Compound, Symmetry, Method, Remark, Heat of formation [eV/atom]
Ni3Co5Ru2, P3m1, DFT-PBEsol, -, 0.10
lead germanate, P3, DFT (LDA), doubtful, -1.63
ZrCu6Ga6, Immm, MACE-MPA-0 (machine-learned potential), -, -0.25
AlCr4V, P4/mmm, DFT-PBEsol, -, -0.05